Computed values

[SevenNet-0 (machine-learned potential)] intermetallic Mg4CoCu3 (space group P4/mmm, No. 123) (remark: without LO-TO splitting): maximum zone-center phonon frequency (no LO-TO splitting) = 289 cm-1
[PET-OMat-S (machine-learned potential)] Be4ZnTe5 (space group R-3m) (remark: without LO-TO splitting): maximum zone-center phonon frequency (no LO-TO splitting) = 346 cm-1
[SevenNet-l3i5 (machine-learned potential)] intermetallic Hf3Zr3FeBi2 (space group P-62m, No. 189) (remark: without LO-TO splitting): maximum zone-center phonon frequency (no LO-TO splitting) = 195 cm-1
[rVV10] C32H26P2O4 (space group P-1, No. 2) (remark: without LO-TO splitting): maximum zone-center phonon frequency (no LO-TO splitting) = 3154 cm-1
[MACE-MPA-0 (machine-learned potential)] intermetallic FePt12In3 (space group P4/mmm, No. 123) (remark: without LO-TO splitting): maximum zone-center phonon frequency (no LO-TO splitting) = 193 cm-1
[MACE-MPA-0 (machine-learned potential)] intermetallic TiCo4Cu (space group F-43m, No. 216) (remark: without LO-TO splitting): maximum zone-center phonon frequency (no LO-TO splitting) = 356 cm-1
[SevenNet-0+D3(BJ) (machine-learned potential)] AgZn2GaS2Se2 (space group Cm) (remark: without LO-TO splitting): maximum zone-center phonon frequency (no LO-TO splitting) = 339 cm-1
[PET-MAD-S 1.6+D3(BJ) (machine-learned potential)] C14H14N4O6 (space group P-1, No. 2), +1.5% uniaxial strain along [100] (remark: without LO-TO splitting): maximum zone-center phonon frequency (no LO-TO splitting) = 3461 cm-1